Simulation summary

Calculations on the 119Sn Mössbauer spectrum of Ni2Sn2TaY [Pmn21] with r2SCAN yield an average Mössbauer isomer shift (IS) referenced to CaSnO3 or SnO2 of 1.54 mm/s.

Calculations on CeO6U2 [Immm] with r2SCAN+U yield an ε″ (interband, 3 eV) of 0.45 and an ε″ (interband, 5 eV) of 3.8.

With HSE06, we obtain for AcPu2Rb3Te6 [C2/m] a calculated bandgap of 1.76 eV.

With r2SCAN+rVV10, we obtain for CaK2MgP2 [Ibam] an effective mass of electrons of 0.30 m₀.